First-principles data

SrCaRu₂Ge₂ (space group #99), neutral missing calcium atom (v_Ca), 24-atom simulation cell
functional: PBEsol
mean density of states in a window of roughly ±0.4 eV centred on E_F: 0.561 states/eV per atom

CsLa2CuSe4 (space group Cmcm), neutral La interstitial, 32-atom cell, from the pure elements
functional: HSE06
remark: doubtful: it includes the strain energy of another functional's geometry
ΔE_f: 1.8 eV

Ca₂Zn₃ (space group #71)
functional: HSE06
remark: doubtful: it includes the strain energy of another functional's geometry
ΔE_f: -0.2 eV/atom

Cd₃S₂Te (010) surface (space group #44), 19.3-Å-thick slab
functional: HSE06
calculated band gap E_g: 1.6 eV